Simulation summary

We ran GGA-PBEsol on BaMg$_{2}$P$_{2}$O$_{8}$ (R$\bar{3}$, no. 148) and found that its shear modulus (Hill average) is 52.03 GPa, its Young's modulus (Hill average) is 126.1 GPa, its elastic constant C11 is 206.7 GPa and its elastic constant C12 is 64.21 GPa.

When the (10-10) surface of KCrS2 (P-3m1) (6.2 Å film) is calculated with HSE, the magnetic moment is 0.8 μB per atom.

We ran optB88-vdW on substitutional S on the C site (6-fold site) in Nb$_{2}$VCN$_{2}$ (P3m1, no. 156) (1/8 substitution) (remark: doubtful: it includes the strain energy of another functional's geometry) and found that its substitution energy is 1.3 eV.

When a neutral Zn self-interstitial in BaSrZn$_{2}$ (R3m, no. 160) (vs. pure elements, 28 atoms/cell) is calculated with r²SCAN+SOC, the formation energy is 0.0 eV.

When a neutral Mo monovacancy in MoPt$_{2}$ (Cmcm, no. 63) (36 atoms per supercell) is calculated with r²SCAN+rVV10, the density of states within about 0.4 eV of the Fermi level is 0.619 states/eV per atom.

When substitutional Mg on the Zn site (site 1 of 3) in Hg$_{2}$Zn$_{3}$Se$_{3}$Te$_{2}$ (Cm, no. 8) (1/9 substitution) is calculated with LDA, the calculated gap between filled and empty levels is 0.031 eV.

When Ga substituting for Si in TiSi2C3 (Imm2) (1 in 10) is calculated with LDA (remark: doubtful: it includes the strain energy of another functional's geometry), the substitution energy is 2.4 eV.

When La4CuZn (P4/mmm) is calculated with MACE-MPA-0 (machine-learned potential), the bulk modulus is 33 GPa.